Computed values

We ran rev-vdW-DF2 on Ca1 H2 N1 Y1 in P-6m2 and found that its V/N is 21.2 Å^3/atom. When Mo1 W4 in R-3m (biaxially strained by +1% in the (0001) plane) is calculated with DFT-PBEsol, the average DOS within approximately ±0.2 eV of the Fermi level is 0.461 states/eV per atom, the strain energy per atom is 5.103 meV/atom and the average of the two in-plane principal stresses (tension taken as positive) is 5.187 GPa. We ran DFT-PBEsol on Ga4 In1 Sb5 in I-4 and found that its frequency of the lowest Γ-point optical mode (negative values denote imaginary frequencies) is 59.69 cm⁻¹. When Si8 Ta1 W3 in I4/mmm is calculated with DFT-PBE, the stiffness matrix element C33 is 497.0 GPa, the stiffness matrix element C44 is 196.3 GPa, the ν (Hill average) is 0.189, the speed of sound (longitudinal, polycrystalline) is 6.691 km s⁻¹, the transverse wave speed cT in a polycrystalline solid is 4.144 km s⁻¹ and the θD^el is 565.5 K. We ran DFT-PBEsol on Fe1 Mn1 Ni6 in Fm-3m (biaxially strained by -0.75% in the (001) plane) and found that its calculated VBM–CBM gap is 0.00 eV. We ran SevenNet-l3i5 (machine-learned potential) on Ge2 Si2 V3 Zr1 in Pm and found that its K0 is 158 GPa. We ran DFT-PBEsol on Ba1 Ca1 O6 Sn2 in P4/mmm and found that its calculated VBM–CBM gap is 0.72 eV. We ran DFT-PBE on Al9 Co1 Li3 Si5 in P-62m and found that its lattice parameter a is 6.567 Å and its c is 7.771 Å.